Computed values

HSE06 run on 4H-carborundum (P63mc), W_{i} defect, 4H polytype, charge +3, spin 1/2, about Cs symmetry, nucleus: W with 6 C at 1.98 to 2.48 Å and 5 Si at 2.25 to 2.50 Å, part of the defect and with the most spin (remark: transition-metal guests' couplings missed their lab check; much of the isotropic part may be the PAW potential's error; the PAW potential made test molecules' isotropic parts too large; the orbital term is left out, and may be large; the isotropic part lacks core polarization; in a test radical the isotropic part was over 25% off the all-electron value) finished: smallest-magnitude principal value of A(¹⁸³W) = -62.5 MHz, ¹⁸³W hyperfine tensor principal value of intermediate magnitude = -63.2 MHz, largest-magnitude principal value of the ¹⁸³W hyperfine tensor = -113 MHz